orthorhombic CsLaZnTe3 (No. 63) by HSE06 hybrid DFT => calculated E_gap 2.3 eV; vs lab value: band gap = 2.12 eV (orthorhombic, approximate)
orthorhombic Ce3Ga5 (No. 63) by DFT (PBE) => ΔH_f -0.6 eV atom⁻¹
orthorhombic Li3Mg2ZnN3 (No. 44) by DD-r²SCANH with spin-orbit coupling => E_g^dir − E_g (DD-r2SCANH) 0.00 eV
orthorhombic MgGe2F6 (No. 58) by DFT (PBE) => net magnetic moment μ 0.0 μB per atom
zinc-blende CdS by DD-RSH-CAM with spin-orbit coupling => calculated E_gap 2.7 eV; vs lab value: band gap = 2.5 eV (β, zincblende)
rhombohedral LiMnF3 (No. 161) by r²SCAN+U => mass density 3.60 g/cm^3, energy relative to the most stable decomposition products 18 meV atom⁻¹
cubic Sr2AgSb (No. 225) by r2SCAN meta-GGA => calculated E_gap 0.3 eV
monoclinic Cs4PdPb4 (No. 15) by r2SCAN meta-GGA => average volume per atom 44 Å³ per atom